Computed values

## CdMg2TeSe2(110) in Cmc21
the study of adsorption in HSE06+D4 (starting from r2SCAN+rVV10's structures) results
oxygen adsorption energy E_ads at the HSE06-D4 level: 1.01 eV
sulfur adsorption energy E_ads at the HSE06-D4 level: 0.27 eV
E_ads(O) − E_ads(S) (HSE06+D4): 0.742 eV

## NiSb2O4 in P42/mbc
r2SCAN+U results
theoretical E_gap: 2.44 eV